Computed values

MgCd₂Zn₃Te₆ in Pmm2, neutral Zn-site vacancy (VZn) (site 3 of 3), cell size N_atoms = 24 by r2SCAN+D4 (remark: doubtful) => net spin moment of the cell 0.303 μB, largest spin moment on one atom 0.078 μB
Cs₂SnCl₄Br₂(100) in I4/mmm, film 11.3 angstroms in thickness by DFT-PBEsol => calculated smallest direct gap 2.182 eV
Mg₂ScCu₉ in C2/m, neutral Cu antisite on the Mg site (CuMg), cell size N_atoms = 36 by DFT-r2SCAN => density of states within about 0.4 eV of the Fermi level 0.444 states/eV per atom
ordered InAs₀.₄Sb₀.₆ in C2/m, neutral Sb-site vacancy (VSb) (site 1 of 2), 30-atom host supercell, chemical potentials taken from the elemental phases by DFT-r2SCAN => formation energy 0.21 eV
Co₃PtCu₄ in P2/m, neutral Cu antisite on the Pt site (CuPt), 32-atom host supercell, chemical potentials taken from the elemental phases by PET-OMat-S (machine-learned potential) => formation energy 0.36 eV
BSi₂As(110) in I-42d, film 3.6 angstroms in thickness by LAK => electron affinity 4.46 eV
Rb₂NiH₄(100) in I4/mmm, film 8.8 angstroms in thickness by DFT-r2SCAN => surface energy 0.26 J/m²
AuCu₅Sn₄ in P1 by DFT-r2SCAN => lattice constant a 4.109 Å, lattice constant b 5.301 Å, lattice constant c 8.249 Å
MgCo₆AsP₃ in P-6m2, Fe-for-Co substitution (FeCo) (4-fold site), 1 out of 18 by MACE-MPA-0 (machine-learned potential) => substitution energy 0.27 eV
D022 tantalum trialuminide, Zr-for-Ta substitution (ZrTa), 1 out of 9 by DFT-PBEsol => density of states within about 0.4 eV of the Fermi level 0.205 states/eV per atom
CaMg4La5 in P4/mmm, (110) surface, 11.1 Å film by PET-OMat-S (machine-learned potential) => surface energy 0.63 J/m²
ScHfZr₂(001) in Pnma, film 12.8 angstroms in thickness by r2SCAN+SOC => work function 3.18 eV